4H-SiC, vanadium atom occupying a Si lattice site paired with a P atom occupying a Si lattice site, 4H polytype, charge +1, spin 1/2, on the quasi-cubic site of Si and the quasi-cubic site of Si, about C1 symmetry, nucleus: V with 4 C at 1.95 to 2.00 Å, part of the defect and with the most spin by r²SCAN on HSE06 geometries (remark: transition-metal guests' couplings missed their lab check; the orbital term is left out, and may be large) → ⁵¹V isotropic HFCC -11.4 MHz, vanadium-51 axial hyperfine parameter b (with A∥ = a + 2b) -75.2 MHz
wurtzite AlN, vanadium atom occupying an Al lattice site, charge +1, spin 1/2, about Cs symmetry, nucleus: V with 4 N at 1.87 to 1.91 Å, part of the defect and with the most spin by HSE06 (remark: transition-metal guests' couplings missed their lab check; sensitive to the k-mesh; the orbital term is left out, and may be large) → ⁵¹V isotropic HFCC -84.8 MHz, vanadium-51 axial hyperfine parameter b (with A∥ = a + 2b) -102 MHz
MgO (Fm3̄m), vanadium atom occupying a Mg lattice site, charge +1, spin 1, about D4h symmetry, nucleus: V with 6 O at 2.02 to 2.08 Å, part of the defect and with the most spin by HSE06 (remark: transition-metal guests' couplings missed their lab check; the orbital term is left out, and may be large) → ⁵¹V isotropic HFCC -128 MHz, vanadium-51 axial hyperfine parameter b (with A∥ = a + 2b) 53.4 MHz